Simulation summary

PBEsol predicts that cubic AgIn5S8 (ε_biax = +2% in the (001) plane, all other strains zero) has an average nearest-neighbor distance of 2.545 Å, a shortest S–neighbor distance in the first coordination shell of 2.508 Å and a distance from S to its farthest first-shell neighbor of 2.727 Å.
rev-vdW-DF2 predicts that WO2Cl2 (tungsten dioxydichloride) (Pmc21) (-3% uniaxial strain parallel to [100]) has a distance from W to its farthest first-shell neighbor of 1.796 Å and a mean strain normal to the load axis of 0.110 %.
LDA predicts that Ge1 Pb1 Te2 (R3m) has a ΔE_f of -0.21 eV/atom.
PBEsol gives YYbAl2O6 (P-3m1) (+3.6% shear strain between [1-100] and [0001]) an average electron effective mass of 0.39 mₑ.